Computed values

[SevenNet-0 (machine-learned potential)] monoclinic ordered In₀.₅Al₁.₅O₃ (Cm): formation energy from the elements = -2.6 eV/atom
[r²SCAN] orthorhombic La₃Zn₂Sn₂ (Immm): formation energy from the elements = -0.7 eV/atom
[r2SCAN+D3(BJ)-ATM+SOC] orthorhombic GaAl₄PAs₄ (Imm2): formation energy from the elements = -0.6 eV/atom
[DFT-LDA] orthorhombic Ti₃MoW₂Ge₂Si (Amm2): formation energy from the elements = -0.5 eV/atom
[HSE] cubic W₃Rh (Fm3̄m): formation energy from the elements = 0.3 eV/atom
[GGA-PBEsol] orthorhombic BaScAgTe₂Se (Cmcm): formation energy from the elements = -1.3 eV/atom
[LAK] orthorhombic TiWCN (Pmn2₁) (remark: doubtful: it includes the strain energy of another functional's geometry): formation energy from the elements = -0.6 eV/atom
[HSE] HfV3CN2 (Imm2) (remark: doubtful: it includes the strain energy of another functional's geometry): formation energy from the elements = -0.9 eV/atom
[WC] trigonal InGaAl₆N₈ (P3m1) (remark: doubtful: it includes the strain energy of another functional's geometry): formation energy from the elements = -1.2 eV/atom
[rev-vdW-DF2] monoclinic Sn₂ZrSe₅Te (Cm) (remark: doubtful: it includes the strain energy of another functional's geometry): formation energy from the elements = -0.6 eV/atom
[SOGGA] cubic Mg₃BeSe₄ (P4̄3m): formation energy from the elements = -1.0 eV/atom
[r2SCAN+D3(BJ)] SbAsS2F2 (Pmn21): formation energy from the elements = -1.1 eV/atom
[PET-OMAD-S (machine-learned potential)] trigonal Al₆N₄PAs (P3m1): formation energy from the elements = -0.9 eV/atom
[DFT-LDA] orthorhombic Nb₅Ge (Cmmm): formation energy from the elements = -0.2 eV/atom
[r²SCAN] Ga2AlBSb4 (P-42m): formation energy from the elements = 0.0 eV/atom
[GGA-PBEsol] monoclinic Cu₃AlGa₂S₆ (C2/m): formation energy from the elements = -0.5 eV/atom